Compound  Symmetry  System  Theory  Remark  Result  expt.
intermetallic Ag2Zn3Ga3  R32  -  LDA  -  density of states within about 0.2 eV of the Fermi energy 0.164 states/eV per atom  -
intermetallic RhPt3  Pm-3m  +2.4% biaxial strain in the (001) plane  HSE06  -  density of states within about 0.2 eV of the Fermi energy 1.286 states/eV per atom; Fermi-surface average of vF 3.895 10⁵ m/s; strain energy 8.280 meV/atom; ⟨σ∥⟩ (tension positive) 3.338 GPa  -
intermetallic Nb5CrMn4  P4/mmm  -  r²SCAN  -  density of states within about 0.2 eV of the Fermi energy 0.422 states/eV per atom; spin polarization near EF -32.06 %; largest local spin magnetic moment μ_spin 0.867 μ_B  -
intermetallic Sc2Co3Sn2  R3m  on the lattice of Ti2Co3Sn2  BEEF-vdW  -  density of states within about 0.2 eV of the Fermi energy 0.652 states/eV per atom  -
intermetallic WTaMoNi5  Cm  -  r²SCAN  -  density of states within about 0.2 eV of the Fermi energy 1.019 states/eV per atom  -
DyCu2Si2 (dysprosium copper silicide)  I4/mmm  +2% uniaxial strain along [001]  PBEsol+SOC  doubtful: the cells may be in different spin or electronic states, so their differences needn't come from the stated change  density of states within about 0.2 eV of the Fermi energy 1.532 states/eV per atom; largest local spin magnetic moment μ_spin 4.569 μ_B; max. abs. orbital moment on a single atom 3.015 μ_B  unstrained DyCu2Si2 (I4/mmm): ordered moment = 8.3 μB (for Dy)
intermetallic Sc2Pt3Pd3  Pmmm  -  LAK  -  density of states within about 0.2 eV of the Fermi energy 0.741 states/eV per atom  -
SmIr3B (samarium iridium boride)  Pm-3m  -0.75% biaxial strain in the (001) plane  TM  -  density of states within about 0.2 eV of the Fermi energy 1.507 states/eV per atom; spin polarization near EF 66.14 %; largest local spin magnetic moment μ_spin 5.077 μ_B  -